Computed values

Pca21 Hf0.5Zr0.5O2 with N replacing 3.12% of the anions and F replacing 3.12% of the anions (fully relaxed, one Hf16Zr16O60N2F2 special quasirandom structure (SQS), single-domain, x_1 along the long axis and x_3 along P, with P referenced to fluorite) was studied in hybrid DFT (HSE06) (remark: not checked against measurements), where its elastic tensor component C44 equals 92 GPa, its elastic tensor component C55 equals 85 GPa and its elastic tensor component C66 equals 124 GPa.
Within optB88-vdW//rev-vdW-DF2, the reaction Rh(CH2CHCHCH2)(Cp)* → Rh(CH2CHCCH2)(Cp)* + H* on Rh(111) precovered with 7.6 CO per nm² (1.57 nm² cell) (remark: the same calculation in rev-vdW-DF2 missed its lab check on clean surfaces' barriers; an adsorbate's ring lies on the surface, and has nearly left its metal) is found to have an activation energy (E_a) relative to the adsorbed reactant state of 1.36 eV.
the surface reaction SiH3CH3(ads) → SiH2CH3(ads) + H(ads) on Ni/Si-terminated NiSi(111) initially covered with 6.9 Cl adatoms per nm² (A = 1.16 nm²) was studied in r²SCAN+rVV10//rev-vdW-DF2 (remark: the same calculation in rev-vdW-DF2 missed its lab check on clean surfaces' barriers; the layer rearranges into a higher form than its reference, and a lower one may exist; the saddle has no imaginary mode on a rigid slab; the surface itself rearranges), where its reverse reaction barrier with respect to separately adsorbed products equals 0.46 eV.
One carbon atom captured by a single vacancy in W in Pm-3n (most stable inequivalent W site, C coordinated by 6 W, vacancy formation included, C from CH4 releasing H2) was studied in PBEsol on rescaled r²SCAN geometries (remark: not checked against measurements), where its dissolution energy neglecting zero-point vibrations equals 5.01 eV and its zero-point-corrected dissolution energy (zero-point term from r²SCAN) equals 4.43 eV.
Within HSE06 ΔSCF on r²SCAN geometries, a Ga atom (neighbours O at 1.83, 1.84 and 1.84 Å; H at 1.63 Å; nearest metal Zn at 3.10 Å; 1.63 Å from the defect) at an O vacancy holding one H (charge +1; as H on metal; the missing O was bonded to 2 Ga and 1 Zn; nearest metals Ga at 1.8 Å, Zn at 2.2 Å, Ga at 2.9 Å, Zn at 3.1 Å and Zn at 3.2 Å) in amorphous phase of In-Ga-Zn-O with 1:1:2 cation stoichiometry (remark: not checked against measurements; a learned potential made the glass; includes a lasting rearrangement of the glass; without the cell's charged background, about 0.2 eV higher per unit of positive charge) is found to have a ΔE_B(Ga 2p) with respect to the pristine-film Ga average of 0.27 eV.
Within DFT (r2SCAN), an In atom (neighbours O at 2.12, 2.14, 2.15 and 2.19 Å; H at 1.76 Å; nearest metal Ga at 3.15 Å; 1.76 Å from the defect) at interstitial H (charge -1; as H on metal; nearest metals In at 1.8 Å, Zn at 2.1 Å, Ga at 2.7 Å, Zn at 3.1 Å and Ga at 3.5 Å) in amorphous phase of In-Ga-Zn-O with 3:2:1 cation stoichiometry (remark: not checked against measurements; a learned potential made the glass; usually not the lowest form at this charge; without the cell's charged background, about 0.2 eV higher per unit of positive charge; with the core hole its sign may differ) is found to have an initial-state In 1s core-level shift (CLS) from the mean In binding energy in the defect-free film of -0.21 eV and an initial-state ΔBE(In 1s) vs. the same atom without the defect of -0.32 eV.
Within LAK ΔSCF on r²SCAN geometries, an added N atom (bonded to 3 Hf at 2.01 to 2.21 Å and 1 Ti at 2.37 Å; 2.4 Å into the amorphous HfO2 from the electrode's outer plane) at N on O's site (2.4 Å into the amorphous HfO2 from the electrode's outer plane) in a stack of amorphous HfO2 between TiN(001) electrodes (remark: atoms' shifts narrowly missed their lab check; one small model of the interface; the stack has a lower, rebuilt form; includes a wider rearrangement of the stack) is found to have a Fermi-level-referenced N 1s binding energy (calibrated with one measured line) of 396.44 eV and a N 1s core-level shift (CLS) referenced to the mean binding energy within the electrode in the absence of the defect of -0.62 eV.
Se on O's site in PbZrO3 in Pbam (on the 4f site with 2 Zr neighbours at a mean 2.05 Å) was studied in hybrid DFT (HSE06), where its nearest-neighbour distance d_NN of Se (neighbour: O), charge +6 equals 1.73 Å, its off-center distance of the Se dopant, charge state +6 equals 1.98 Å, its nearest-neighbour distance d_NN of Se (neighbour: Zr), charge 0 equals 2.52 Å, its off-center distance of the Se dopant, charge state 0 equals 0.05 Å, its nearest-neighbour distance d_NN of Se (neighbour: Zr), charge -4 equals 2.59 Å and its off-center distance of the Se dopant, charge state -4 equals 0.22 Å.